Simulation summary

## Zr2N in P42/mnm
SevenNet-0 (machine-learned potential) results
average volume per atom: 16 Å³/atom

## ordered Ca0.5Sr0.5SbAs in Pm, #6
DFT (PBEsol) results
density ρ: 5.454 g/cc
⟨d_NN⟩: 2.875 Å
cell length a: 4.355 Å
length of lattice vector b: 4.222 Å
lattice constant c: 8.862 Å
lattice angle β of the conventional cell: 103.2 degrees

## Ca2Al2S2Se3 in P-3m1, #164
rVV10 results
CBM effective mass: 0.19 mₑ

## CaLaNi in Cmcm, #63
r2SCAN meta-GGA results
electronic density of states near the Fermi level (within about 0.2 eV): 0.830 states/eV per atom